At the DFT-HSE06 level, a defect pair of a substitutional As impurity at the N site and a substitutional As impurity at the N site (As_N–As_N) in wurtzite GaN in P6₃mc (most stable configuration of each charge state) (remark: not checked against measurements) shows a (+1/+2) CTL above the VBM of 1.17 eV, a pressure coefficient of ε(+2/+1) − E_V of 6 meV/GPa and a pressure coefficient of E_C − ε(+2/+1) of 32 meV/GPa. At the DFT-HSE06 level, an oxygen divacancy (Vac_O–Vac_O) in θ-Al₂O₃ (most stable configuration of each charge state) (remark: its two charges lie on unlike sites or axes; not checked against measurements) shows a (0/+2) CTL above the VBM of 3.42 eV, a pressure coefficient of ε(+2/0) − E_V of -17 meV/GPa and a pressure coefficient of E_C − ε(+2/0) of 63 meV/GPa.